## MnP-type NiSi (Pnma), vanadium (V, which isn't a vacancy) on Ni's site
PBEsol results
remark: not checked against measurements
formation energy relative to the unstrained crystal at -1.5% hydrostatic volume strain: 93 meV
formation energy relative to the unstrained crystal at +1.5% hydrostatic volume strain: -91 meV
strain-induced change in formation energy, (001) biaxial strain of -2%: -10 meV
strain-induced change in formation energy, (001) biaxial strain of +2%: -59 meV
change in defect formation energy at -1% strain under uniaxial stress along [100]: 40 meV
change in defect formation energy at +1% strain under uniaxial stress along [100]: -43 meV

## C solutes at the symmetric Σ11 (113)[1-10] tilt boundary in fcc Rh, interstitial dopant, areal concentration 8.35×10¹⁸ m⁻²
r2SCAN results
shortest C-Rh contact: 2.05 Å
net Bader charge of the C solute atom: -0.54 e
expansion normal to the boundary relative to the clean boundary: 0.40 Å

## reaction cyclo[CH2CHCHCHCHCH]* → C6H6* + H* on Si-terminated C49-TiSi2(021) (axes a < c < b)
harmonic transition-state theory on r2SCAN+rVV10//rev-vdW-DF2 results
remark: the same calculation in rev-vdW-DF2 missed its lab check on barriers; the surface itself rearranges
log10 k$_{f}$(200 °C) in s⁻¹: 3.1
log10 k$_{f}$(300 °C) in s⁻¹: 5.2
log10 k$_{f}$(400 °C) in s⁻¹: 6.6

## Au adatom on freestanding 1H-MoS$_{2}$ (monolayer, ε = 2% biaxial tension) with one S vacancy on each side, nearest to each other, at its adsorption site
r2SCAN+rVV10 results
remark: this method missed its lab check
vertical distance from the sheet midplane: 2.05 Å

## β-silicon nitride, P replacing N, charge +1, spin 1/2, on the N site with 3 Si at a mean 1.73 Å, about C3h symmetry, nucleus: Si with 4 N at 1.72 to 1.74 Å, 3.97 Å from the atom with the most spin, mean of 6 alike
HSE06 results
remark: this charge is never the stable one; the isotropic part lacks core polarization
²⁹Si A-tensor principal component of least magnitude: -0.18 MHz
intermediate-magnitude principal value of the ²⁹Si hyperfine tensor: -0.31 MHz
²⁹Si A-tensor eigenvalue of greatest magnitude: -0.87 MHz

## OH-terminated amorphous SiO$_{2}$ (4.1 OH nm⁻²), surface O atom (bonded to Si, and to Si of the adsorbate; accepting an H bond from O; 0.4 Å below the adsorbate-free surface's top heavy atom) beside the adsorbed product of the step O-H* + SiPh(OMe)3 → O-SiPh(OMe)2* + MeOH, coverage 0.69 × 10¹⁴ cm⁻²
r2SCAN+rVV10 results
remark: one small patch, and a learned potential made the glass; the surface is metastable, as it has a lower form; the product may have lower forms
r(O-Si): 1.63 Å
length of the O-Si bond to the adsorbed species: 1.65 Å
hydrogen-bond distance to the H of the donor O–H group: 2.00 Å

## MoF$_{4}$/Mo$_{5}$Si$_{3}$(110) (Si-terminated)
detailed balance with unit sticking on r2SCAN+rVV10//rev-vdW-DF2 results
remark: the same calculation in rev-vdW-DF2 missed its lab check on binding energies
log10(k$_{des}$/s⁻¹) at 200 °C: -6.9
log10(k$_{des}$/s⁻¹) at 300 °C: -2.4
log10(k$_{des}$/s⁻¹) at 400 °C: 0.8

## amorphous In-Ga oxide (In:Ga = 1:2), O atom (bonded to 2 In and 1 Ga at 1.92 to 2.14 Å), defect-free, quenched sample 2
r2SCAN with semicore states results
remark: such values missed their lab check; a learned potential made the glass
¹⁷O C_Q: 5.58 MHz

## Td-tungsten ditelluride, r2SCAN-optimized geometry with lattice parameters a < b < c
HSE06 results
remark: without dispersion, so weakly bound layers or chains may lie too far apart; its Fermi surface is small, so slight doping could change this greatly; this method found a gap on its coarse mesh, which may be false
⟨v$_{F}$⟩: 4.09 ×10⁵ m/s

## tetragonal strontium titanate, F replacing O, charge +1, on the O site with 2 Ti at 1.96 Å and 4 Sr at 2.67 to 2.85 Å, atom: Ti with 5 O at 1.81 to 1.98 Å and 1 F at 2.11 Å, 2.1 Å from the defect
r2SCAN ΔSCF results
remark: such values missed their lab check, which had only other elements
binding-energy shift of the Ti 2p photoemission peak from its position in the defect-free material: -0.03 eV
initial-state contribution to the Ti 2p core-level shift relative to the perfect crystal: -0.11 eV
final-state contribution to the Ti 2p core-level shift relative to the perfect crystal: 0.08 eV

## WC-type tantalum nitride, crystal structure from r2SCAN
r2SCAN + SOC results
remark: its Fermi surface is small, so slight doping could change this greatly
⟨v$_{F}$⟩: 4.28 ×10⁵ m/s

## the reaction CH3I* → CH3* + I* on Si-terminated CoSi2(111)
rev-vdW-DF2 results
remark: this method missed its lab check
reaction barrier measured from the adsorbed reactant: 0.72 eV
transition-state energy referenced to the vapour-phase reactant: 0.27 eV

## the gas-phase reaction La(NEtMe)3 → LaH(NEtMe)2 + MeN=CHMe
transition-state theory on CCSD(T)//PBE0-D3(BJ) results
remark: not checked against measurements; the saddle lies below the separated products
log10(k∞/s⁻¹) at 200 °C: 0.9
log10(k∞/s⁻¹) at 300 °C: 4.3
log10(k∞/s⁻¹) at 400 °C: 6.1

## amorphous InGaZnO$_{4}$ (a-InGaZnO$_{4}$), O atom (bonded to 2 In, 1 Ga and 1 Zn; 3.39 Å from the defect) (the higher in coupling of 2 such) at an O vacancy (charge 0; the missing O was bonded to 1 In, 1 Ga and 2 Zn; nearest metals In at 1.7 Å, Zn at 1.9 Å, Zn at 2.1 Å, Ga at 2.6 Å and In at 3.3 Å)
HSE06 on r2SCAN geometries results
remark: such values missed their lab check; a learned potential made the glass
¹⁷O C_Q: 2.85 MHz

## Sc-substituted GaN in the zinc blende structure, with a Sc cation site fraction of 37.5%, fully relaxed, single Ga$_{30}$Sc$_{18}$N$_{48}$ SQS
LDA results
remark: not checked against measurements
total energy difference with respect to the wurtzite phase: 62.1 meV per formula unit

## Mo (molybdenum) (Im-3m, no. 229), Mo-site Ir impurity at the edge dislocation (b = 1/2⟨111⟩), slip vector 1/2⟨111⟩ on (110), line sense along ⟨112⟩, one defect per 7.7 Å of dislocation length
r2SCAN on PBEsol geometries results
remark: this method missed its lab check in other metals
binding energy to the dislocation (positive = attractive): 1.12 eV

## fluorine substituting for oxygen in amorphous indium gallium zinc oxide (In:Ga:Zn = 2:1:2), O site with Zn–O = 1.97 Å and In–O = 2.04, 2.09 Å before defect formation, E$_{F}$ = E$_{CBM}$, chemical potentials from ½F$_{2}$ and ½O$_{2}$
HISS results
remark: a learned potential made the glass; not checked against measurements; one site in one model
formation energy in charge state +1: -1.15 eV
formation energy in charge state -1: 1.38 eV

## Ru(0001), with a quarter layer of O in hcp hollows (2×2), C atom (bonded to 3 H and C) of intact adsorbed RuCpEt(CO)2, coverage 0.99 per nm²
r2SCAN ΔSCF on r2SCAN+rVV10 geometries results
remark: not checked against measurements; at best metastable, as a reacted form is lower
initial-state part of the C 1s shift (relative to C bonded to 3 H and C in gaseous RuCpEt(CO)2, after adding the adsorbate-free surface's work function): 1.13 eV

## the gas-phase dissociation SnCpMe3⁻ (rearranged) → SnMe3⁻ + Cp
ωB97M-V//ωB97X-D3(BJ) results
remark: not checked against measurements
energy change on dissociation at 0 K: 0.91 eV

## gas-phase abstraction from SiH$_{2}$I$_{2}$ by CH$_{3}$ to form SiH$_{2}$I and CH$_{3}$I
collision-limit rate theory on CCSD(T)//ωB97X-D3(BJ) results
remark: this method's rates of abstraction were about tenfold off measurements; no saddle was found, and the real rate may be far lower; a second search found a slower path, over a saddle
log10 k$_{∞}$ at 100 °C (upper limit, k$_{∞}$ in cm³ molecule⁻¹ s⁻¹): -18.1
log10 k$_{∞}$ at 200 °C (upper limit, k$_{∞}$ in cm³ molecule⁻¹ s⁻¹): -16.1
log10 k$_{∞}$ at 300 °C (upper limit, k$_{∞}$ in cm³ molecule⁻¹ s⁻¹): -14.8
log10 k$_{∞}$ at 400 °C (upper limit, k$_{∞}$ in cm³ molecule⁻¹ s⁻¹): -13.9

## the gas-phase reaction MoO2(iPr-amd)2 + NH3 → MoO2(NH2)(iPr-amd) + HiPr-amd, iPr-amd: N,N'-diisopropylacetamidinato
transition-state theory on ωB97M(2)//PBE0-D3(BJ) results
remark: not checked against measurements; the saddle lies below the separated products; the barrier from the reactants' complex may be much higher
log10 of the pseudo-first-order rate constant in s⁻¹ at 100 Pa of co-reactant and 200 °C: -7.1
log10 of the pseudo-first-order rate constant in s⁻¹ at 100 Pa of co-reactant and 300 °C: -5.6
log10 of the pseudo-first-order rate constant in s⁻¹ at 100 Pa of co-reactant and 400 °C: -4.5

## fully strained (unrelaxed in-plane) epitaxial Al layer on Ir(110)
rev-vdW-DF2 results
remark: the same calculation in r2SCAN+rVV10 missed its lab check on wetting
film growth energy per atom for ML 1 with unstrained bulk metal as the reference (negative sign = wetting): -2.17 eV
formation energy per atom of monolayer 2 relative to the unstrained bulk metal: -0.21 eV
formation energy per atom of monolayer 3 relative to the unstrained bulk metal: -0.22 eV
change in surface energy on adding the first monolayer, relative to the bulk metal: -3.30 J/m²
E$_{b}$(1 ML) = (E$_{slab}$ + N E$_{atom}$ − E$_{ML}$/slab)/N: 5.52 eV
E$_{buried}$ − E$_{overlayer}$ per film atom, for the first monolayer under the top substrate layer: 0.58 eV

## Ta_2 on O-terminated TiN(111), O filling every site of the next N layer, most stable 3D or vertical isomer
r2SCAN+rVV10 results
remark: its magnetic state differs between methods; an idealized termination
minimum Ta-Ta interatomic distance in the cluster: 2.49 Å
shortest bond length to surface O: 1.97 Å
net Bader charge of the cluster: 1.67 e
Hirshfeld-partitioned net spin moment on the supported cluster: 2.8 Bohr magnetons
adhesion energy from a single-point free-cluster reference at the supported geometry (positive if bound): 5.30 eV

## Co (cobalt) (Fm-3m, no. 225), free-standing [100] nanowire (d = 0.48 nm), 6 atoms/cell, 300 K, I ∥ wire axis
RPBE on rescaled PBEsol geometries results
remark: not checked against measurements
G$_{ball}$ (ΔE$_{F}$ = -0.2 eV): 3.01 G₀
G$_{ball}$ (ΔE$_{F}$ = -0.1 eV): 2.98 G₀
G$_{ball}$ (ΔE$_{F}$ = +0.1 eV): 4.23 G₀
G$_{ball}$ (ΔE$_{F}$ = +0.2 eV): 4.93 G₀